DFT results

At the r²SCAN+rVV10 level, amorphous Al57Mg33Si10 oxide (remark: a learned potential made the glass) shows a harmonic heat capacity at 100 K of 0.250 kJ/(kg K), a harmonic heat capacity at 150 K of 0.432 kJ/(kg K), a harmonic heat capacity at 200 K of 0.588 kJ/(kg K), a harmonic heat capacity at 250 K of 0.714 kJ/(kg K), a harmonic heat capacity at 300 K of 0.813 kJ/(kg K) and a harmonic heat capacity at 400 K of 0.949 kJ/(kg K). According to HSE06, a vacancy on the In site (V_In) in non-crystalline In40O60 (mean of the individual site values) (remark: this method failed its lab check; a learned potential made the glass) has an effective on-site correlation energy U at charge -2 of -0.91 eV. According to r²SCAN+rVV10, non-crystalline Se67Ge21Sn12 (remark: a learned potential made the glass; this method failed its lab check; its conductivities tend to be low) has an Allen-Feldman thermal conductivity at 100 K of 0.132 W m-1 K-1, an Allen-Feldman thermal conductivity at 150 K of 0.140 W m-1 K-1, an Allen-Feldman thermal conductivity at 200 K of 0.144 W m-1 K-1, an Allen-Feldman thermal conductivity at 250 K of 0.146 W m-1 K-1, an Allen-Feldman thermal conductivity at 400 K of 0.148 W m-1 K-1 and an Allen-Feldman thermal conductivity at 500 K of 0.149 W m-1 K-1. According to a learned potential, non-crystalline Te68Sb24Ga8 has a dens. of 5.858 g cm⁻³, a number density of 29.020 atoms/nm³ and a ⟨CN⟩ of 3.014.